We ran MACE-MPA-0 (machine-learned potential) on MgCu3O4 [P3m1] and found that its lowest zone-center optical phonon frequency (negative if imaginary) is 49.75 cm-1.
When PbHfO₂S [P4/mmm] (under 6 GPa) is calculated with PET-OMat-S (machine-learned potential), the lowest zone-center optical phonon frequency (negative if imaginary) is -173.0 cm-1.